- tetragonal ordered In0.5Al0.5P (space group P-4m2, No. 115), silver interstitial: HSE06 nearest-neighbour Ag–P distance, charge state +1 2.58 angstrom, nearest-neighbour Ag–P distance, charge state -1 2.34 angstrom